cubic AlOs (space group Pm-3m), free-standing [111] NW (diameter 0.81 nm), 20 atoms per repeat, as Al10Os10, 300 K, current along the wire by PBEsol on rescaled r2SCAN geometries (remark: not checked against measurements; partly reconstructed from the ideal cut; functionals differ widely on its moments) => ballistic electrical conductance for a chemical potential shift of -0.2 eV 4.14 G₀, ballistic electrical conductance for a chemical potential shift of -0.1 eV 4.61 G₀, ballistic electrical conductance for a chemical potential shift of +0.1 eV 3.78 G₀, ballistic electrical conductance for a chemical potential shift of +0.2 eV 3.79 G₀
quartz-type germania, complex of oxygen-site fluorine and germanium-site aluminum, in its lowest form at each charge by hybrid DFT (HSE06) (remark: the supercell may bias an open shell's anisotropy; its two charges lie on unlike sites or axes; not checked against measurements) => thermodynamic transition level ε(+1/0) relative to the valence band maximum at a hydrostatic volumetric strain of -1.5% 0.571 eV, thermodynamic transition level ε(+1/0) relative to the valence band maximum at a hydrostatic volumetric strain of +1.5% 0.549 eV, (+1/0) charge transition level above the VBM at -2% biaxial strain in the (001) plane 0.582 eV, (+1/0) charge transition level above the VBM at +2% biaxial strain in the (001) plane 0.517 eV, thermodynamic transition level (+1/0) relative to the valence band maximum, uniaxial stress along [100] giving -1% strain, energetically preferred orientation 0.563 eV, thermodynamic transition level (+1/0) relative to the valence band maximum, uniaxial stress along [100] giving +1% strain, energetically preferred orientation 0.544 eV
α-cristobalite SiO2(101) with a single-silanol density of 4.9 nm⁻², band of the O-H stretch of weakly hydrogen-bonded OH bonded to Si (one mode per cell) at the reacting site after the step O-HfI3* + H → O-HfI2* + HI (earlier: HfI4 binds at O-H and loses I as HI), 1.6 nm² cell by rev-vdW-DF2 (remark: not checked against measurements; the product may have lower forms) => surface-normal component of the infrared intensity per cell 160 km/mol
In-Ga-Zn oxide (amorphous, 2:1:2 metal atomic ratio), O atom (bonded to 1 In, 1 Ga and 2 Zn; 3.38 Å from the defect) at an O vacancy (charge +2; the missing O was bonded to 2 In and 1 Ga; nearest metals Ga at 2.0 Å, In at 2.4 Å, In at 2.4 Å, Zn at 3.1 Å and Ga at 3.3 Å) by HSE06 on r2SCAN geometries (remark: such values missed their lab check; a learned potential made the glass) => ¹⁷O quadrupolar coupling constant C_Q 3.09 MHz
amorphous In-Zn-O with In:Zn = 1:5, Zn atom (bonded to 4 O; 2.73 Å from the defect) at interstitial H (charge -1; as a hydroxyl; nearest metals Zn at 2.4 Å, Zn at 2.4 Å, Zn at 2.4 Å, Zn at 2.6 Å and Zn at 2.7 Å) by LAK on r2SCAN geometries (remark: such values missed their lab check; a learned potential made the glass; metals trap two of the electrons, and in HSE06 such forms are almost never as stable as charge +1; includes a lasting rearrangement of the glass) => ⁶⁷Zn NMR quadrupolar coupling parameter C_Q -12.0 MHz
S_O defect near the amorphous HfO2/1L MoS2 interface, 1.2 Å into the amorphous HfO2 from interface 1, at a site bonded to 3 Hf by HISS (remark: one site in one model; shallow levels aren't counted; includes a wider rearrangement of the stack; a more oxidized form may be more stable; a charge that is stable in HSE06 wasn't tried in r2SCAN) => stable charge state with the Fermi level at the VBM of monolayer MoS2 6 e, thermodynamically stable charge state q at E_F = E_c of monolayer MoS2 0.00 e
(110) CuCl surface, ligand transfer Cl* + Hdmae → dmae* + HCl (dmae = 2-dimethylaminoethoxide), which hands dmae to a top Cu atom (originally bonded to 3 Cl), 1.60 nm² cell by rev-vdW-DF2//r2SCAN+rVV10 (remark: not checked against measurements; the whole slab distorted, so it may not be the real surface) => ΔE from separated reactants to adsorbed products, prior to desorption 0.59 eV, net reaction energy including product desorption, relative to the separated reactants, for the lowest-energy surface form found 0.24 eV
cubic C (carbon) (space group Fd-3m), substitutional ruthenium dopant, charge +1, 1 unpaired electron, no free-carrier scattering, 1e20 defects/cm³ by r2SCAN + T-matrix and Boltzmann transport (remark: this method missed its lab check on dopants that give free carriers; leaves out scattering by the defect's spin or reorientation; rough, as its electronic state depends on the k-points; sensitive to a small gap between the defect's levels) => mean phonon-defect scattering rate at 4 THz (mass perturbation only) 3.8 ns⁻¹, mean phonon-defect scattering rate at 6 THz (mass perturbation only) 50 ns⁻¹, mean phonon-defect scattering rate at 8 THz (mass perturbation only) 750 ns⁻¹, mean phonon-defect scattering rate at 12 THz (mass perturbation only) 130 ns⁻¹, mean phonon-defect scattering rate at 16 THz (mass perturbation only) 63 ns⁻¹, mean phonon-defect scattering rate at 24 THz (mass perturbation only) 76 ns⁻¹
the aqueous cleavage of the Si-N bond of Si(OPO(OH)2)(OH)2-NHSiH3 (a cluster model of nitride in phosphoric acid) by F⁻ with NH4⁺, 3 further explicit waters, etchant at 1 mol/L, its parts already together, associative path by ωB97M-V/SMD//B3LYP-D4 (remark: this method missed its lab check) => electronic energy change on forming the reactant complex from the isolated reactants -93.8 kJ mol⁻¹, electronic energy change from the separated reactants to the first transition state (forming the Si-F bond) -71.1 kJ mol⁻¹, electronic energy of the intermediate (IM, adduct) relative to the separated-reactant asymptote -135.1 kJ mol⁻¹, ΔE_elec of the Si–N bond-breaking transition state TS2 vs. separated reactants -110.5 kJ mol⁻¹, electronic energy ΔE of the product complex referenced to the free reactants -129.5 kJ mol⁻¹
fully oxygen-covered TiN(111), with the O adatoms extending the N sublattice and a third of them carrying H, F atom (in CHF2; bonded to C; accepting an H bond from O; one of 2 alike) of reacted CF2 (turned into CHF2 (with H from the slab, on O)), coverage 1.08 per nm² by r2SCAN ΔSCF on r2SCAN+rVV10 geometries (remark: its lab check passed, but had no case like this; an idealized termination; other products may be lower; the hole is probably overscreened in this small cell) => F 1s binding energy (referenced to the Fermi level, calibrated to one measured line) 688.01 eV
amorphous In-Ga-O with In:Ga = 1:2, O atom (bonded to 2 In and 1 Ga; 3.34 Å from the defect) at interstitial H (charge -1; as H on metal; nearest metals Ga at 1.7 Å, In at 1.9 Å, Ga at 3.0 Å, Ga at 3.3 Å and In at 3.3 Å) by LAK on r2SCAN geometries (remark: such values missed their lab check; a learned potential made the glass; usually not the lowest form at this charge) => ¹⁷O quadrupolar coupling constant C_Q 5.16 MHz
m-hafnia, complex of hafnium-site yttrium and oxygen-site nitrogen, charge +3, spin 1/2, on the O site with 3 Hf at a mean 2.08 Å, about C1 symmetry, nucleus: O with 1 N at 1.36 Å and 3 Hf at 2.26 to 2.36 Å, 1.36 Å from the atom with the most spin by PBEsol on HSE06 geometries => a_iso(¹⁷O) -6.05 MHz, electron–nuclear dipolar coupling constant T for ¹⁷O (A∥ = A_iso + 2T) -22.0 MHz, ¹⁷O nuclear quadrupole coupling e²Qq/h -11.3 MHz, local spin population from Voronoi analysis 0.123 electrons
monoclinic zirconium dioxide, zirconium-site osmium, charge +3, spin 1/2, about C1 symmetry, nucleus: Zr with 7 O at 2.04 to 2.30 Å, 3.48 Å from the atom with the most spin by DD-PBE0 on HSE06 geometries (remark: not checked against measurements) => quadrupolar coupling constant of ⁹¹Zr -36.4 MHz
trigonal Ta2C (tantalum hemicarbide) (space group P-3m1), carbon-site osmium by PBEsol on r2SCAN geometries (remark: not checked against measurements) => heat of solution of osmium (references: bulk Os, diamond-phase carbon) 7.65 eV
In/Zn(0001) (single adatom, B step, triangular microfacet) by transition-state theory on RPBE with r2SCAN+rVV10's prefactor (remark: the same calculation in r2SCAN+rVV10 missed its lab check on barriers) => per-path rate constant for interlayer hopping down the step at 25 °C 1.8e+09 s⁻¹, per-path rate constant for interlayer hopping down the step at 100 °C 6.1e+09 s⁻¹, per-path rate constant for interlayer hopping down the step at 250 °C 2.4e+10 s⁻¹
amorphous In-Ga-Zn oxide (In:Ga:Zn = 5:1:6), hydroxyl's O at interstitial H (charge +1) by r2SCAN with half a core hole (remark: such values missed their lab check; a learned potential made the glass; some sites aren't minima in HSE06; some sites include a lasting rearrangement of the glass) => O K-edge NEXAFS centroid shift scatter (1σ, N = 30 sites) 0.23 eV, defect-induced shift of the O K-edge XANES centroid for the same atom (mean of the 11 sites with 2 In + 1 Zn coordination) 1.42 eV, per-atom defect-induced shift of the O K-edge centroid, averaged over the 7 O sites coordinated by 3 In 1.58 eV, defect-induced shift of the O K-edge XANES centroid for the same atom (mean of the 8 sites with 1 In + 2 Zn coordination) 1.41 eV
InAlP2 (space group P-4m2) with 12.5% of the Al atoms replaced by Zn (1.4×10²¹ cm⁻³), ordered alloy, periodic array of neutral dopants, at the undoped r2SCAN lattice, no spin-orbit coupling by DFT (r2SCAN) (remark: not checked against measurements) => E_VBM − E_F (pristine host, rigid bands, equal hole concentration) 0.297 eV, Fermi-level density of states N(E_F) for the same number of holes in rigid host bands 9.4e+21 per eV per cm³
a-GaF3, ligand transfer F* + TiCl4 → Cl* + TiFCl3, which hands Cl to a top Ga atom (originally bonded to 5 F), 1.39 nm² cell by rev-vdW-DF2//r2SCAN+rVV10 (remark: r2SCAN+rVV10 missed its lab check on barriers; a higher saddle may lie on the way; a lower path may exist; one site of one small amorphous model; the barrier may be largely the molecule's release from another site; the saddle may be that of another motion) => E_TS − E_separated reactants -0.89 eV, energy barrier of the back reaction from the adsorbed products 0.05 eV
In-Ga-Zn oxide (amorphous, 2:1:3 metal atomic ratio), O atom (bonded to 2 In and 1 Zn; 3.40 Å from the defect) at an O vacancy holding one H (charge -1; as H on metal; the missing O was bonded to 2 In and 2 Zn; nearest metals Zn at 1.8 Å, Zn at 1.9 Å, In at 2.4 Å, In at 3.1 Å and Zn at 3.5 Å) by DFT (r2SCAN) (remark: such values missed their lab check; a learned potential made the glass; the structure isn't a minimum in HSE06; it may ionize in a larger cell; metals trap two of the electrons, and in HSE06 such forms are almost never as stable as charge +1) => ¹⁷O quadrupolar coupling constant C_Q 5.54 MHz, electric-field-gradient (EFG) asymmetry η 0.51
m-HfO2(001)/a-SiO2 heterostructure, O vacancy (charge 0; 2.5 Å into the monoclinic HfO2 from the interface; nearest its centre are Hf at 2.0 Å, Hf at 2.2 Å and Hf at 2.2 Å) in a stack by PBEsol on HSE06 geometries (remark: atoms' shifts narrowly missed their lab check; one small model of the interface) => initial-state O 1s BE shift due to the defect for the atom with the higher of 2 distinct values 3.7 Å from its center 0.06 eV, defect-induced initial-state O 1s CLS of a single atom at 3.8 Å from the centre of the defect -0.01 eV
ordered Hf0.5Zr0.5O2 (space group Pc), complex of an oxygen vacancy defect and hafnium-site lanthanum, polar orthorhombic phase, Hf and Zr in alternate (001) planes, charge 0, spin 1/2, on the O site with 2 Hf and 1 Zr at a mean 2.11 Å, about C1 symmetry, nucleus: Zr with 7 O at 2.04 to 2.27 Å, 3.53 Å from the atom with the most spin by hybrid DFT (HSE06) (remark: the isotropic part lacks core polarization) => ⁹¹Zr dipolar hyperfine term T (A∥ = a_iso + 2T) -0.67 MHz
the reaction CH2CCH2O* → CHCCH2O* + H* on Co(0001) by RPBE//rev-vdW-DF2 => forward activation barrier from the adsorbed reactant 0.38 eV
(10-10) LaCl3 surface, reaction La(OH)* + Cl* + H2O(g) → La(OH)2* + HCl(g) at a top La atom (originally bonded to 8 Cl), 1.96 nm² cell by rev-vdW-DF2//r2SCAN+rVV10 (remark: not checked against measurements) => reaction energy of ligand uptake 0.26 eV
a Ge vacancy near the interface of SiO2 on Si0.5Ge0.5(001) strained to Si, 2.0 Å into the Si0.5Ge0.5 from interface 2, at a site bonded to 1 Ge + 3 Si by hybrid DFT (HSE06) (remark: one site in one model; one charge is only metastable; the defect moves or rebonds away from this site; includes a wider rearrangement of the stack; not converged with the cell's size; this method missed its lab check; includes rebonding) => trap energy E_T − E_v in Si0.5Ge0.5 band-edge reference, vertical transition +1 → 0 -0.01 eV, mass-weighted atomic displacement on charge capture or emission, ΔQ (+1/0) 31.1 amu^½ Å